{"formula": "AgZn", "sg": "I41/amd", "lab value": "AgZn (β-brass (B2), Pm-3m): formation enthalpy = -6.27 kJ/mol (298 K)", "xc": "HSE06", "E_f [eV atom⁻¹]": -0.06}
{"formula": "Nb3W5", "sg": "Im-3m", "xc": "HSE06", "remark": "doubtful: it includes the strain energy of another functional's geometry", "E_f [eV atom⁻¹]": -0.07}
{"formula": "CuKO", "sg": "I4/mmm", "xc": "PBEsol", "E_f [eV atom⁻¹]": -0.98}
{"formula": "NaCs5H4F2", "sg": "Cmmm", "xc": "r2SCAN", "E_f [eV atom⁻¹]": -1.07}
{"formula": "SnGe5", "sg": "P3m1", "xc": "PBEsol", "E_f [eV atom⁻¹]": 0.04}
{"formula": "AlGa3As2Sb2", "sg": "R3m", "xc": "LDA", "remark": "doubtful: it includes the strain energy of another functional's geometry", "E_f [eV atom⁻¹]": -0.19}
{"formula": "MgHfAg4", "sg": "Cmmm", "xc": "PBEsol", "E_f [eV atom⁻¹]": -0.14}
{"formula": "chalcopyrite CuBSe2", "sg": "I-42d", "xc": "SOGGA11", "E_f [eV atom⁻¹]": -0.06}
{"formula": "CaPb3Se4", "sg": "Cmmm", "xc": "HSE06", "E_f [eV atom⁻¹]": -1.00}
{"formula": "orthorhombic BaGeO3", "xc": "r2SCAN", "E_f [eV atom⁻¹]": -2.49}
{"formula": "Sn8CoMn3", "sg": "P422", "xc": "BEEF-vdW", "remark": "doubtful", "E_f [eV atom⁻¹]": 0.03}
{"formula": "Ga2Li2Se3S", "sg": "C2", "xc": "SevenNet-0 (machine-learned potential)", "E_f [eV atom⁻¹]": -0.94}